Computed values

With HSE06, we obtain for F on the O site (F_O) in monoclinic hafnia (charge 0, spin 1/2, on the O site with 3 Hf at a mean 2.08 Å, about C1 symmetry, nucleus: Hf with 6 O at 2.07 to 2.27 Å and 1 F at 2.21 Å, with the most spin) (remark: hardly checked against measurements for such a metal; the orbital term is left out, and may be large; the isotropic part lacks core polarization) an isotropic hyperfine coupling constant of ¹⁷⁷Hf of -12.3 MHz and a ¹⁷⁷Hf anisotropic hyperfine parameter b (A∥ = a + 2b) of 7.26 MHz.